First-principles data

At the HSE06 on r2SCAN geometries level, heavily boron-doped GaN (P63mc, 6.25% of the gallium replaced, 2.7×10²¹ dopant atoms/cm³) (periodic array of neutral dopants, at the undoped r2SCAN lattice, no spin-orbit coupling) (remark: not checked against measurements) shows a VBM energy of the doped crystal relative to the pristine VBM, after alignment at the host cores of 0.056 eV, an unfolded spectral weight of the valence band maximum of 94 %, a B contribution to the valence band maximum of 0.2 %, an energy shift of the bottom of the conduction band on doping, with the cores of the host atoms lined up of -0.107 eV, a conduction-band-edge spectral weight after doping of 94 % and a B contribution to the conduction band minimum of 3.4 %.
According to DD-PBE0, an interstitial N2 in amorphous InGaZnO_x (In:Ga:Zn = 2:1:2) (mean over sites beside voids) (remark: a learned potential made the glass; not checked against measurements; a lower hop is often missed; one hop doesn't show how mobile it is) has a lowest E_m (single N2 hop, q = 0) of 1.34 eV.
According to DFT-r2SCAN, a Ga atom (bonded to 4 O; 2.69 Å from the defect) at interstitial H (charge -1; as a hydroxyl; nearest metals Ga at 2.4 Å, Ga at 2.7 Å, In at 2.8 Å, In at 3.0 Å and Ga at 3.1 Å) in a-InGaZnO (In:Ga:Zn = 1:4:1) (remark: not checked against measurements; a learned potential made the glass; metals trap two of the electrons, and in HSE06 such forms are almost never as stable as charge +1; without the cell's charged background, about 0.2 eV higher per unit of positive charge; with the core hole its sign may differ) has an initial-state Ga 1s core-level shift (CLS) from the mean Ga binding energy in the defect-free film of 0.10 eV and a defect-induced initial-state shift in the Ga 1s binding energy of the same atom of 0.04 eV.
According to rev-vdW-DF2, adsorbed N2O on Ru(0001) with preadsorbed CO at 9.8 per nm² (1.02 nm² cell) (remark: this method missed its lab check on clean surfaces; an adsorbed state may be short-lived) has an adsorption energy difference from the bare surface (positive if weaker) of 0.43 eV.